Calculated properties

When defect chalcopyrite CdGa2S4 is calculated with BEEF-vdW, the a-axis lattice constant is 5.674 Å and the unit cell dimension c is 10.400 Å. Experimentally, it has a = 5.577, c = 10.08 Å (thiogallate).